When Zn2ScAl3O8 (R-3m) is calculated with MACE-MPA-0 (machine-learned potential), the c44 is 73.61 GPa, the Hill-averaged Poisson ratio is 0.293, the longitudinal sound velocity vl (polycrystalline) is 8.192 km s⁻¹, the vt (polycrystal) is 4.429 km s⁻¹ and the ΘD (elastic) is 674.5 K.
We ran PET-OMat-S+D3(BJ) (machine-learned potential) on ZrTiCo2Bi2 (P-4m2) and found that its c44 is 51.69 GPa, its Hill-averaged Poisson ratio is 0.279, its longitudinal sound velocity vl (polycrystalline) is 4.708 km s⁻¹, its vt (polycrystal) is 2.607 km s⁻¹ and its ΘD (elastic) is 326.6 K.